DFT results

According to TPSS, Bi<sub>2</sub>GaAu (P4/mmm, no. 123) (remark: doubtful) has a density of states within about 0.2 eV of the Fermi level of 0.448 states/eV per atom and a mean Fermi velocity of 9.846 10⁵ m/s.
At the PBE level, Fe<sub>2</sub>CuSr<sub>3</sub>O<sub>6</sub> (P4/mmm, no. 123) (+2.25% strain along [100], no Poisson relaxation) shows a density of states within about 0.4 eV of the Fermi level of 0.373 states/eV per atom, a spin polarisation near the Fermi level of -59.80 %, a largest spin moment on one atom of 3.070 μB, an energy relative to the unstrained cell of 4.507 meV/atom and a uniaxial stress, positive in tension of 4.587 GPa.